Simulation summary

Compound & Symmetry & Method & Result \\
\hline
tetragonal Mn2Ga5 & P4/mbm & r²SCAN & principal EFG component V_zz at the Mn site -4.87 ×10²¹ V/m²; asymmetry parameter η of the Mn EFG tensor 0.57; magnitude of e²qQ/h at the Mn site 38.9 MHz; frequency of the uppermost Mn NQR line 11.0 MHz \\
tetragonal GaSnO2F & P4mm & r²SCAN & principal EFG component V_zz at the O site 5.11 ×10²¹ V/m²; asymmetry parameter η of the O EFG tensor 0.37; magnitude of e²qQ/h at the O site 3.16 MHz; frequency of the uppermost O NQR line 0.924 MHz; principal EFG component V_zz at the F site 11.0 ×10²¹ V/m²; asymmetry parameter η of the F EFG tensor 0.00 \\
cubic Fr2PaBr6 & Fm-3m & r²SCAN+rVV10 & principal EFG component V_zz at the Fr site 0.00 ×10²¹ V/m²; principal EFG component V_zz at the Pa site 0.00 ×10²¹ V/m²; principal EFG component V_zz at the Br site 3.67 ×10²¹ V/m²; asymmetry parameter η of the Br EFG tensor 0.00; magnitude of e²qQ/h at the Br site 27.4 MHz; frequency of the uppermost Br NQR line 13.7 MHz \\
tetragonal LaCoRhAs2 & P4/nmm & r²SCAN & principal EFG component V_zz at the La site 1.40 ×10²¹ V/m²; asymmetry parameter η of the La EFG tensor 0.00; magnitude of e²qQ/h at the La site 6.95 MHz; frequency of the uppermost La NQR line 1.49 MHz; principal EFG component V_zz at the Co site -5.63 ×10²¹ V/m²; asymmetry parameter η of the Co EFG tensor 0.00 \\
monoclinic Y2Zr4Al3C3 & C2/c & r²SCAN & principal EFG component V_zz at the Y site 4.71 ×10²¹ V/m²; asymmetry parameter η of the Y EFG tensor 0.11 \\
tetragonal Sr2RuGaN & P4/mmm & r²SCAN & principal EFG component V_zz at the Sr site -8.80 ×10²¹ V/m²; asymmetry parameter η of the Sr EFG tensor 0.49; magnitude of e²qQ/h at the Sr site 64.9 MHz; frequency of the uppermost Sr NQR line 10.6 MHz; principal EFG component V_zz at the Ru site -18.2 ×10²¹ V/m²; asymmetry parameter η of the Ru EFG tensor 0.00 \\
triclinic C7H6AgF3N2O2 & P-1 & r²SCAN+rVV10 & principal EFG component V_zz at the Ag site -11.7 ×10²¹ V/m²; asymmetry parameter η of the Ag EFG tensor 0.75 \\
monoclinic ZrTeS2 & P2_1/m & r²SCAN+rVV10 & principal EFG component V_zz at the Zr site 1.90 ×10²¹ V/m²; asymmetry parameter η of the Zr EFG tensor 0.36; magnitude of e²qQ/h at the Zr site 8.10 MHz; frequency of the uppermost Zr NQR line 2.37 MHz; principal EFG component V_zz at the Te site 89.1 ×10²¹ V/m²; asymmetry parameter η of the Te EFG tensor 0.02 \\
Ti2WSn & P4/mmm & r²SCAN & principal EFG component V_zz at the Ti site -6.74 ×10²¹ V/m²; asymmetry parameter η of the Ti EFG tensor 0.38; magnitude of e²qQ/h at the Ti site 40.3 MHz; frequency of the uppermost Ti NQR line 8.50 MHz; principal EFG component V_zz at the W site -16.8 ×10²¹ V/m²; asymmetry parameter η of the W EFG tensor 0.00 \\
rhombohedral HgZr4(PO4)6 & R-3 & r²SCAN & principal EFG component V_zz at the P site -1.50 ×10²¹ V/m²; asymmetry parameter η of the P EFG tensor 0.86 \\
orthorhombic Zr3Ru & Cmcm & r²SCAN & principal EFG component V_zz at the Ru site 10.1 ×10²¹ V/m²; asymmetry parameter η of the Ru EFG tensor 0.01; magnitude of e²qQ/h at the Ru site 112 MHz; frequency of the uppermost Ru NQR line 33.7 MHz \\
BaCuRuO5 & C2/c & r²SCAN+U & principal EFG component V_zz at the Ba site 13.2 ×10²¹ V/m²; asymmetry parameter η of the Ba EFG tensor 0.18; magnitude of e²qQ/h at the Ba site 75.5 MHz; frequency of the uppermost Ba NQR line 37.9 MHz; principal EFG component V_zz at the Cu site -15.1 ×10²¹ V/m²; asymmetry parameter η of the Cu EFG tensor 0.08 \\
hexagonal Hf3RhAu2Al3 & P-62m & r²SCAN & principal EFG component V_zz at the Hf site -12.1 ×10²¹ V/m²; asymmetry parameter η of the Hf EFG tensor 0.60; magnitude of e²qQ/h at the Hf site 987 MHz; frequency of the uppermost Hf NQR line 204 MHz; principal EFG component V_zz at the Rh site -6.22 ×10²¹ V/m²; asymmetry parameter η of the Rh EFG tensor 0.00 \\
orthorhombic La3Ni2Pt2Ge4 & Immm & r²SCAN & principal EFG component V_zz at the Ni site -0.35 ×10²¹ V/m²; asymmetry parameter η of the Ni EFG tensor 0.84; magnitude of e²qQ/h at the Ni site 1.36 MHz; frequency of the uppermost Ni NQR line 0.756 MHz \\
monoclinic Sr2AgGe2 & C2/m & r²SCAN & principal EFG component V_zz at the Ag site 16.7 ×10²¹ V/m²; asymmetry parameter η of the Ag EFG tensor 0.21 \\
DyCu4Ag & F-43m & r²SCAN & principal EFG component V_zz at the Dy site 0.00 ×10²¹ V/m²; principal EFG component V_zz at the Cu site -3.92 ×10²¹ V/m²; asymmetry parameter η of the Cu EFG tensor 0.00; magnitude of e²qQ/h at the Cu site 20.9 MHz; frequency of the uppermost Cu NQR line 10.4 MHz; principal EFG component V_zz at the Ag site 0.00 ×10²¹ V/m² \\